First-principles data

Compound, Space group, Case, Method, Remark, Result
HfSiO₄ on (001)-oriented Si, -, O atom (bonded to 2 Si at 1.63 to 1.66 Å with an angle of 141°; 5.4 Å into the amorphous HfSiO4 from the interface) in a stack, PBEsol ΔSCF on HSE06 geometries, atoms' shifts narrowly missed their lab check; one small model of the interface, O 1s chemical shift from the average binding energy in the bulk-like region of the amorphous HfSiO₄ -0.07 eV; initial-state ΔBE(O 1s) vs. mean line in the a-HfSiO₄ interior -0.39 eV; ΔBE(O 1s) from final-state screening (vs. a-HfSiO₄ interior average) 0.32 eV
monoclinic gallium oxide, -, "Ga interstitial adjacent to In on the Ga site (Gaᵢ–In_Ga), charge +1, on the Ga site with 6 O at 1.94 to 2.07 Å, atom: O with 3 Ga at 1.86 to 2.04 Å and 1 In at 2.20 Å, 2.0 Å from the defect", r2SCAN ΔSCF, such values missed their lab check, ΔEB(O 1s) relative to the same site in the perfect lattice 0.15 eV; O 1s core-level binding energy shift relative to the average over O sites in the perfect crystal 0.25 eV; initial-state O 1s binding-energy shift with respect to the corresponding site in the pristine crystal 0.36 eV; final-state relaxation contribution to the O 1s BE shift from the perfect-lattice value at the same site -0.21 eV
amorphous indium gallium zinc oxide with an atomic ratio of In:Ga:Zn = 1:3:2, -, "O atom (neighbours Ga at 1.83 Å (which has 3 O), Ga at 1.94 Å (4 O), Zn at 2.07 Å (4 O); 1.97 Å from the defect) at an O vacancy holding one H (charge +1; as H on metal; the missing O was bonded to 3 Ga; nearest metals Ga at 1.7 Å, Ga at 1.9 Å, Ga at 2.0 Å, Zn at 3.5 Å and Zn at 3.5 Å)", r2SCAN ΔSCF, "not checked against measurements; a learned potential made the glass; without the cell's charged background, about 0.2 eV higher per unit of positive charge", O 1s binding energy relative to the average for oxygen in the defect-free film 0.19 eV
amorphous oxide of In and Ga in the atomic ratio 1:1, -, "O atom (neighbours Ga at 1.87 Å (which has 4 O), Ga at 1.88 Å (4 O), Ga at 1.91 Å (3 O); 3.16 Å from the defect) at an O vacancy (charge 0; the missing O was bonded to 2 In and 1 Ga; nearest metals Ga at 1.5 Å, In at 1.7 Å, In at 2.7 Å, Ga at 3.1 Å and Ga at 3.2 Å)", LAK ΔSCF on r2SCAN geometries, not checked against measurements; a learned potential made the glass, O 1s binding energy relative to the average for oxygen in the defect-free film 0.59 eV
TiN(001)/m-ZrO₂(010)/TiN(001) stack with 5.5 extra O atoms per nm², -, O atom (bonded to 1 Al at 1.85 Å and 3 Zr at 2.27 to 2.29 Å; bonded to the added Al; 4.4 Å into the monoclinic ZrO2(010) from the electrode's outer plane) at Al on Zr's site (3.4 Å into the monoclinic ZrO2(010) from the electrode's outer plane) in a stack, r2SCAN ΔSCF, atoms' shifts narrowly missed their lab check; one small model of the interface; includes a wider rearrangement of the stack; atoms move off their sites, O 1s chemical shift relative to the same atom in the absence of the defect 0.64 eV
4H-SiC(0001) surface with each topmost Si atom capped by one H atom, -, "O atom (in OH; bonded to H, and to Si of the surface; donating an H bond to O) of reacted O2 (split into 2 × OH (with H from the slab, on Si)), areal coverage of 1.02 per square nanometer", HSE06 ΔSCF on r2SCAN+rVV10 geometries, not checked against measurements; other products may be lower, O 1s BE shift from O with 2 bonded H neighbors in H₂O vapor -2.99 eV
amorphous oxide of Ga and Zn in the atomic ratio 1:2, -, "O atom (neighbours Ga at 1.86 Å (which has 4 O), Ga at 1.91 Å (4 O), Zn at 2.05 Å (4 O), Zn at 2.05 Å (4 O); 3.43 Å from the defect) at an O vacancy (charge +2; the missing O was bonded to 1 Ga and 2 Zn; nearest metals Zn at 2.5 Å, Zn at 2.5 Å, Ga at 2.9 Å, Ga at 3.1 Å and Ga at 3.4 Å)", HSE06 ΔSCF on r2SCAN geometries, "not checked against measurements; a learned potential made the glass; includes a lasting rearrangement of the glass; without the cell's charged background, about 0.2 eV higher per unit of positive charge", O 1s binding energy relative to the average for oxygen in the defect-free film 0.74 eV
amorphous HfO2 on amorphous In3GaZn2O8, -, "O atom (bonded to 1 Sn at 2.06 Å, 1 Zn at 2.22 Å and 2 In at 2.25 to 2.40 Å; bonded to the added Sn; 4.5 Å into the amorphous In3GaZn2O8 from the interface) at Sn on In's site with added H (charge +2; 4.4 Å into the amorphous In3GaZn2O8 from the interface) in a stack", PBEsol ΔSCF on HSE06 geometries, atoms' shifts narrowly missed their lab check; one small model of the interface, "EB − ⟨EB⟩ for O 1s (average taken inside the amorphous In₃GaZn₂O₈ without the defect) 0.48 eV; initial-state part of ΔEB(O 1s) w.r.t. the mean EB of interior sites in amorphous In₃GaZn₂O₈ with the defect absent 0.77 eV; O 1s CLS, screening part (ref. mean line inside defect-free a-In₃GaZn₂O₈) -0.29 eV"
adsorbate-free Co(0001), -, "O atom (bonded to 3 Co of the surface) of reacted N2O (split into N2 (on Co) and O (on Co)), areal coverage of 1.19 per square nanometer", RPBE ΔSCF on r2SCAN+rVV10 geometries, not checked against measurements; other products may be lower, ΔBE(O 1s) vs. O bonded to N in N₂O(g) (adsorbate-free surface work function Φ added) -7.37 eV
"SiO₂ (nitrided) on SiC (4H polytype, polar planes)", -, O atom (bonded to 1 H at 0.97 Å and 1 Si at 1.60 Å with an angle of 125°; bonded to the added H; 1.2 Å into the amorphous SiO2 from the interface at the C face (000-1) of 4H-SiC) at interstitial H (charge 0; spin moment 1 μB; 1.0 Å into the amorphous SiO2 from the interface at the C face (000-1) of 4H-SiC) in a stack, HSE06 ΔSCF, "atoms' shifts narrowly missed their lab check; one small model of the interface; the mean of any spin-split line; the H stays a proton, with its electrons on the stack's own atoms", EB − ⟨EB⟩ for O 1s (average taken inside the amorphous SiO₂ without the defect) -0.30 eV
a-Al₂O₃-coated MoS₂ monolayer, -, O atom (bonded to 3 Al at 1.79 to 1.83 Å; 3.0 Å from the defect's centre; 2.3 Å into the amorphous Al2O3 from the interface) at an O dangling bond (backed by one Al) (charge +1; 0.2 Å into the amorphous Al2O3 from the interface) in a stack, PBEsol ΔSCF on HSE06+D3(BJ) geometries, atoms' shifts narrowly missed their lab check; one small model of the interface; atoms move off their sites, "EB − ⟨EB⟩ for O 1s (average taken inside the amorphous Al₂O₃ without the defect) 1.35 eV; initial-state part of ΔEB(O 1s) w.r.t. the mean EB of interior sites in amorphous Al₂O₃ with the defect absent 1.38 eV; O 1s CLS, screening part (ref. mean line inside defect-free a-Al₂O₃) -0.03 eV"
amorphous InGaZnO₄ with a low mass density of 5.53 g cm⁻³, -, "O atom (neighbours In at 2.04 Å (which has 4 O), In at 2.13 Å (5 O), In at 2.16 Å (6 O)), quenched sample no. 7, free of defects", HSE06 ΔSCF on r2SCAN geometries, not checked against measurements; a learned potential made the glass, O 1s binding energy relative to the average for oxygen in the defect-free film -0.30 eV
"Ru(0001), with a quarter layer of O in hcp hollows (2×2)", -, "O atom (bonded to C, and to Ru of the surface) of intact adsorbed acetone, coverage 0.99 per nm²", r2SCAN ΔSCF on r2SCAN+rVV10 geometries, not checked against measurements, "core-level O 1s binding-energy shift (relative to O bonded to C in gaseous acetone, after adding the adsorbate-free surface's work function) -0.61 eV; initial-state part of the O 1s shift (relative to O bonded to C in gaseous acetone, after adding the adsorbate-free surface's work function) 2.69 eV; final-state (screening) part of the O 1s shift (relative to O bonded to C in gaseous acetone, after adding the adsorbate-free surface's work function) -3.30 eV"
HfO2 on Ge(001), -, O atom (bonded to 3 Hf at 2.16 to 2.23 Å; 1.5 Å into the amorphous HfO2 from the interface) in a stack, HSE06 ΔSCF, atoms' shifts narrowly missed their lab check; one small model of the interface, O 1s chemical shift from the average binding energy in the bulk-like region of the amorphous HfO₂ -0.79 eV
A-lanthanum oxide, -, "Zr on the La site (Zr_La), charge +1, atom: O with 1 Zr at 2.24 Å, 4 La at 2.60 to 2.79 Å and 2 O at 2.76 to 2.81 Å, 2.2 Å from the defect", r2SCAN ΔSCF, such values missed their lab check, ΔEB(O 1s) relative to the same site in the perfect lattice 0.30 eV; O 1s core-level binding energy shift relative to the average over O sites in the perfect crystal 0.04 eV; initial-state O 1s binding-energy shift with respect to the corresponding site in the pristine crystal 0.25 eV; final-state relaxation contribution to the O 1s BE shift from the perfect-lattice value at the same site 0.05 eV
amorphous In-Ga-Zn oxide (In:Ga:Zn = 3:1:2), -, "O atom (neighbours Ga at 1.82 Å (which has 4 O), Zn at 1.92 Å (4 O), Zn at 1.94 Å (3 O); 3.19 Å from the defect) at interstitial H (charge -1; as H on metal; nearest metals Zn at 1.6 Å, In at 2.1 Å, Zn at 2.6 Å, Zn at 2.7 Å and Zn at 3.1 Å)", r2SCAN ΔSCF, "not checked against measurements; a learned potential made the glass; usually not the lowest form at this charge; without the cell's charged background, about 0.2 eV higher per unit of positive charge", O 1s binding energy relative to the average for oxygen in the defect-free film 0.07 eV
amorphous indium gallium zinc oxide with an atomic ratio of In:Ga:Zn = 2:1:1, -, "O atom (neighbours Ga at 1.82 Å (which has 4 O), In at 2.12 Å (6 O), Zn at 2.14 Å (5 O); 3.02 Å from the defect) at an O vacancy holding one H (charge +1; as H on metal; the missing O was bonded to 2 In and 1 Ga; nearest metals In at 2.1 Å, In at 2.1 Å, Ga at 2.8 Å, Zn at 3.7 Å and Ga at 3.9 Å)", LAK ΔSCF on r2SCAN geometries, "not checked against measurements; a learned potential made the glass; includes a lasting rearrangement of the glass; without the cell's charged background, about 0.2 eV higher per unit of positive charge", O 1s binding energy relative to the average for oxygen in the defect-free film -0.51 eV
SiO2 on diamond(111), -, O atom (bonded to 2 Si at 1.60 Å with an angle of 153°; 4.9 Å into the amorphous SiO2 from the interface) in a stack, r2SCAN ΔSCF on HSE06 geometries, atoms' shifts narrowly missed their lab check; one small model of the interface, O 1s chemical shift from the average binding energy in the bulk-like region of the amorphous SiO₂ -0.02 eV
alpha-Al2O3, R-3c, "Pd on Al's site, charge +1, atom: O with 3 Al at 1.89 to 2.04 Å and 1 Pd at 1.99 Å, 2.0 Å from the defect", PBEsol ΔSCF on r2SCAN geometries, such values missed their lab check, binding-energy shift of the O 1s photoemission peak from its position in the defect-free material 0.72 eV
amorphous indium gallium zinc oxide with an atomic ratio of In:Ga:Zn = 10:1:1, -, "random atom, defect-free", r2SCAN ΔSCF, not checked against measurements; a learned potential made the glass, "mean core-level binding-energy shift ΔEB of O 1s (5 sites bonded to 3 In and 1 Ga, zero at the O average of the defect-free film) 0.16 eV; mean core-level binding-energy shift ΔEB of O 1s (4 sites bonded to 3 In and 1 Zn, zero at the O average of the defect-free film) 0.27 eV; O 1s BE shift vs. the defect-free film's O mean (average of the 8 sites with 4 In as bonded neighbors) -0.01 eV; Zn 2p core-level shift (CLS) averaged over 8 sites and referenced to the mean Zn binding energy in the defect-free film 0.01 eV; lowest Zn 2p core-level shift among 8 sites, relative to the mean Zn 2p binding energy of the defect-free film -0.22 eV; Zn 2p core-level binding energy shift relative to the Zn average in the defect-free film (maximum over 8 sites) 0.42 eV"
SiO₂ on (110)-oriented Si, -, O atom (bonded to 1 H at 0.99 Å and 2 Si at 1.74 to 1.88 Å; bonded to the added H; 1.0 Å into the amorphous SiO2 from the interface) at interstitial H (charge +1; 1.3 Å into the amorphous SiO2 from the interface) in a stack, r2SCAN ΔSCF on HSE06 geometries, atoms' shifts narrowly missed their lab check; one small model of the interface, O 1s chemical shift relative to the same atom in the absence of the defect 3.10 eV
HfZrO4, Pc, "N on O's site next to a vacancy of O, polar orthorhombic phase, Hf and Zr in alternate (001) planes, charge -1, on the O site with 2 Hf at 2.12 to 2.24 Å and 2 Zr at 2.15 to 2.26 Å and the O site with 2 Hf at 2.13 to 2.25 Å and 2 Zr at 2.13 to 2.26 Å, atom: O with 2 Zr at 2.10 to 2.15 Å and 1 Hf at 2.12 Å, 4.3 Å from the defect", r2SCAN ΔSCF, such values missed their lab check, ΔEB(O 1s) relative to the same site in the perfect lattice -0.30 eV; O 1s core-level binding energy shift relative to the average over O sites in the perfect crystal -0.52 eV; initial-state O 1s binding-energy shift with respect to the corresponding site in the pristine crystal -0.27 eV; final-state relaxation contribution to the O 1s BE shift from the perfect-lattice value at the same site -0.03 eV
monoclinic HfO2, P21/c, "Al on Hf's site next to Al on Hf's site, charge -2, atom: O with 1 Al at 1.92 Å and 2 Hf at 2.11 to 2.15 Å, 1.9 Å from the defect", HSE06 ΔSCF on r2SCAN geometries, such values missed their lab check, ΔEB(O 1s) relative to the same site in the perfect lattice -1.08 eV; O 1s core-level binding energy shift relative to the average over O sites in the perfect crystal -0.82 eV
amorphous SiO₂ capped with amorphous HfO₂, -, O atom (bonded to 3 Hf at 2.00 to 2.20 Å; 3.5 Å from the defect's centre; 4.3 Å into the amorphous HfO2 from the interface) at interstitial H (charge -1; 3.0 Å into the amorphous HfO2 from the interface) in a stack, HSE06 ΔSCF, atoms' shifts narrowly missed their lab check; one small model of the interface, EB − ⟨EB⟩ for O 1s (average taken inside the amorphous HfO₂ without the defect) -0.64 eV